Simulation summary

PBEsol predicts that hexagonal ScPtZn in P-62m, no. 189 has a density of states within about 0.4 eV of the Fermi level of 0.676 states/eV per atom. PBEsol predicts that the (11-20) surface of SrLaPt2As2 in P-3m1 (8.6 Å film) has a surface energy of 1.19 J/m². PBEsol predicts that tetragonal HfNi2Si2 in P4/nmm, no. 129 has a bulk modulus of 193 GPa. optB88-vdW predicts that Bi_Ti (site 6 of 7) in rhombohedral HfTi7C4N4 in R3m, no. 160 (14.3% Bi doping) (remark: doubtful) has a density of states within about 0.4 eV of the Fermi level of 0.206 states/eV per atom. PBEsol predicts that neutral Va_V (site 2 of 3) in orthorhombic V3Cr3Mn2 in Pmmm, no. 47 (32-atom supercell) has a density of states within about 0.4 eV of the Fermi level of 0.800 states/eV per atom. PBEsol predicts that orthorhombic Hg3SSe2 in Cmc21, no. 36 (remark: without LO-TO splitting) has a highest zone-center phonon frequency of 260 cm⁻¹. WC predicts that a neutral Sn vacancy (site 2 of 2) in MgPbSn4Se6 in P2/m (24-atom cell) has a calculated gap between filled and empty levels of 0.000 eV. HSE06 predicts that the (10-10) surface of hexagonal YAuIn in P-62m, no. 189 (13.2 Å thin film) (remark: doubtful: it includes the strain energy of another functional's geometry) has a surface energy of 1.37 J/m². PBEsol gives Bi_Si in tetragonal MgLaRhSi2 in I-4m2, no. 119 (substituted fraction x = 1/10) a density of states within about 0.4 eV of the Fermi level of 0.442 states/eV per atom. HSE06 gives CsRbK2Pt2Te4 in C2 a hole mass (harmonic mean over directions) of 0.611 m_e. PBEsol gives the (11-20) surface of rhombohedral AuCoO2 in R-3m, no. 166 (4.3 Å thin film) (remark: doubtful) a work function of 5.03 eV. r2SCAN+rVV10 predicts that an isolated sheet of rhombohedral MnNiSTe in R3m, no. 160 (1 ML) (remark: doubtful) has a cleavage energy of 0.37 J/m². WC gives Ni6Co3Cu2Al in Immm a density of states within about 0.4 eV of the Fermi level of 1.131 states/eV per atom, a spin polarisation near the Fermi level of -55.97 % and a largest spin moment on one atom of 1.694 μB. r2SCAN predicts that trigonal Zr6MnS2 in P31m, no. 157 has a density of states within about 0.4 eV of the Fermi level of 0.678 states/eV per atom, a spin polarisation near the Fermi level of -4.36 % and a largest spin moment on one atom of 1.880 μB. HSE12 gives the (010) surface of orthorhombic SnSiGe2 in Imm2, no. 44 (slab thickness 13.6 Å, H-passivated) a calculated band gap of 0.75 eV. revTPSS gives Ca_Cr (12-fold site) in cubic Cr23C6 in Fm-3m, no. 225 (substituted fraction x = 1/23) (remark: doubtful: it includes the strain energy of another functional's geometry) a substitution energy of 2.81 eV. HSE12s predicts that monoclinic PdCuTe4 in P2/m, no. 10 has a density of states within about 0.4 eV of the Fermi level of 0.418 states/eV per atom. PBEsol gives the (11-20) surface of rhombohedral YO in R-3m, no. 166 (10.7 Å thin film) a work function of 2.66 eV. PBEsol predicts that neutral Fe_Ni (site 4 of 5) in monoclinic Fe3PtNi8 in P2/m, no. 10 (24-atom supercell) has a mean outward shift of the defect site's first shell of neighbours of 0.004 Å and a largest shift of a host atom of 0.011 Å. HISS predicts that monoclinic CdGa4Bi4S in Cm, no. 8 has a calculated gap between filled and empty levels of 0.046 eV. vdW-DF2 predicts that Ba3Mg2Zn in P4/mmm has a calculated band gap of 0.00 eV. PBEsol+D3 gives orthorhombic Al5P4Sb in Imm2, no. 44 a hole mass (harmonic mean over directions) of 0.337 m_e. PBEsol predicts that the (010) surface of monoclinic Ti2Nb2CN3 in C2/m, no. 12 (6.1 Å thin film) has a work function of 3.58 eV. MS2 gives cubic CsK3Au4 in Im-3m, no. 229 a volume of 32.6 Å³ per atom. LDA predicts that SrPtAl2 in R-3m (remark: doubtful: it includes the strain energy of another functional's geometry) has a formation energy of -0.72 eV per atom. AM05 gives 9R-BaRuO3 a density of states within about 0.4 eV of the Fermi level of 0.607 states/eV per atom. PET-MAD-S 1.6 (machine-learned potential) gives monoclinic SrCaRu4Ga10 in C2/m, no. 12 (remark: doubtful: the cell and its end members may not have kept one structure) an energy of mixing from SrRu2Ga5 and CaRu2Ga5 in the Immm structure of -1.461 meV/atom. SCAN+rVV10 predicts that orthorhombic NbTe5 in Cmcm, no. 63 (remark: doubtful: it includes the strain energy of another functional's geometry) has a formation energy of -0.24 eV per atom. optB88-vdW gives monoclinic MoReS3Te in Pm, no. 6 a density of states within about 0.4 eV of the Fermi level of 0.591 states/eV per atom. PBEsol gives Ta_Fe (site 2 of 2) in hexagonal BaFeO3 (substituted fraction x = 1/6) a lattice constant a of 5.631 Å, a lattice constant c of 13.75 Å, a mean distance from the doped site to its 6 nearest neighbours of 1.982 Å and a change in volume per atom of 3.461 %. r2SCAN predicts that Fe_In (site 3 of 3) in monoclinic In6NPAs4 in C2, no. 5 (substituted fraction x = 1/24) has a lattice constant a of 5.873 Å, a lattice constant b of 17.47 Å, a lattice constant c of 5.876 Å, a mean distance from the doped site to its nearest neighbour of 1.987 Å and a change in volume per atom of -1.127 %. rev-vdW-DF2 predicts that monoclinic Li2Mn3Te4 in Cm, no. 8 has a net magnetic moment of 1.56 μB per atom.